We ran r2SCAN and r2SCAN+rVV10 on hexagonal Sb2Si3O9 [P63/m] and found that its electronic permittivity is 3.23, its ionic permittivity is 4.32, its refractive index is 1.80, its birefringence is 0.073, its reflectance below the gap is 0.081 and its electronic polarisability is 19.1 Å³ per formula unit.
When AgCrF4 [P21/c] is calculated with r2SCAN+U and HSE06, the electronic permittivity is 2.70, the refractive index is 1.64, the birefringence is 0.059, the reflectance below the gap is 0.059, the electronic polarisability is 6.66 Å³ per formula unit and the highest polar longitudinal frequency is 672 cm-1.